DFT results

1. Na2PdSn in F-43m: r2SCAN meta-GGA mass density 5.62 g/cm^3, energy relative to competing phases 90 meV atom⁻¹, cohesive energy 2.63 eV per atom, Fermi-level density of states 0.43 per eV per atom
2. PtAuInBi in P-6m2: r2SCAN meta-GGA mass density 13.05 g/cm^3, energy relative to competing phases 47 meV atom⁻¹, cohesive energy 3.74 eV per atom, Fermi-level density of states 0.40 per eV per atom
3. tetragonal LiInSn₂P₄ in I4̄, no. 82: r2SCAN meta-GGA mass density 4.10 g/cm^3, cohesive energy 3.29 eV per atom
4. monoclinic AgCd₂InS₄ in Cm, no. 8: r²SCAN+rVV10 mass density 4.85 g/cm^3, energy relative to competing phases 27 meV atom⁻¹, cohesive energy 3.24 eV per atom